DFT results

pristine W(110), tetrakis(dimethylamido)hafnium adsorbed on a full inhibitor layer of phenol (bound by phenol → C6H5O* + ½ H2; 2.7 per nm²), 1.48 nm² surface unit cell
functional: transition-state theory on r²SCAN+rVV10
remark: not checked against measurements; with estimated vibrations
Arrhenius activation energy of molecular desorption (250 °C): 0.91 eV
log10 of the prefactor of molecular desorption in s⁻¹ (250 °C): 19.1
log10 of the rate constant of molecular desorption in s⁻¹ (150 °C): 8.2
log10 of the rate constant of molecular desorption in s⁻¹ (250 °C): 10.3
log10 of the rate constant of molecular desorption in s⁻¹ (350 °C): 11.7

a-HfO2 (6.7 OH/nm²), HfCl4 adsorbed on a full inhibitor layer of acetylacetone (enol) (bound by Hacac + OH* → C5H7O2* + H2O; 3.3 per nm²), 1.19 nm² surface unit cell
functional: transition-state theory on HSE06-D3(BJ)//r²SCAN+rVV10
remark: not checked against measurements; one patch of a glass that a learned potential made; the adsorbed precursor has a lower state, perhaps behind a barrier; with estimated vibrations
Arrhenius activation energy of molecular desorption (250 °C): 0.74 eV
log10 of the rate constant of molecular desorption in s⁻¹ (150 °C): 9.4
log10 of the rate constant of molecular desorption in s⁻¹ (250 °C): 11.1
log10 of the rate constant of molecular desorption in s⁻¹ (350 °C): 12.2

pristine Ru(0001), trihydrido(trimethylamine)aluminium adsorbed on a full inhibitor layer of (dimethylamino)trimethylsilane (bound by SiMe3(NMe2) → SiC5H14N* + ½ H2; 1.9 per nm²), less one molecule per cell,, 1.57 nm² surface unit cell
functional: transition-state theory on r²SCAN+rVV10
remark: not checked against measurements; with estimated vibrations
Arrhenius activation energy of molecular desorption (250 °C): 3.94 eV
log10 of the prefactor of molecular desorption in s⁻¹ (250 °C): 16.9
log10 of the rate constant of molecular desorption in s⁻¹ (150 °C): -30.0
log10 of the rate constant of molecular desorption in s⁻¹ (250 °C): -21.0
log10 of the rate constant of molecular desorption in s⁻¹ (350 °C): -14.9

TiN(111), with a full layer of O in the places of the next N, and H on one O in three, carrying the product of O-H* + Ru(EtCp)(NC4H4) → O-Ru(EtCp)* + pyrrole, H2 adsorbed, 0.93 nm² surface unit cell
functional: transition-state theory on rev-vdW-DF2//r²SCAN+rVV10
remark: not checked against measurements; the precursor's own reaction is doubtful
Arrhenius activation energy of molecular desorption (250 °C): 0.02 eV
log10 of the rate constant of molecular desorption in s⁻¹ (150 °C): 12.8
log10 of the rate constant of molecular desorption in s⁻¹ (250 °C): 12.9
log10 of the rate constant of molecular desorption in s⁻¹ (350 °C): 12.9
log10 of the rate constant of molecular desorption in s⁻¹ (450 °C): 12.9

Si-CH3-terminated amorphous SiO2 (4.1 groups per nm²), bis(ethylbenzene)molybdenum adsorbed, 1.45 nm² surface unit cell
functional: transition-state theory on HSE06-D3(BJ)//r²SCAN+rVV10
remark: not checked against measurements; one patch of a glass that a learned potential made; the slab may have a lower form
Arrhenius activation energy of molecular desorption (250 °C): 0.70 eV
log10 of the rate constant of molecular desorption in s⁻¹ (150 °C): 9.5
log10 of the rate constant of molecular desorption in s⁻¹ (250 °C): 11.1
log10 of the rate constant of molecular desorption in s⁻¹ (350 °C): 12.2
log10 of the rate constant of molecular desorption in s⁻¹ (450 °C): 13.0

Mo(110) + (2×1)-O(3-fold hollow) at θ = 1/2, tricarbonyl(trimethylenemethane)ruthenium adsorbed, 1.12 nm² surface unit cell
functional: transition-state theory on optB88-vdW//r²SCAN+rVV10
remark: not checked against measurements; a lower, reacted state exists
Arrhenius activation energy of molecular desorption (250 °C): 0.67 eV
log10 of the rate constant of molecular desorption in s⁻¹ (150 °C): 11.0
log10 of the rate constant of molecular desorption in s⁻¹ (250 °C): 12.6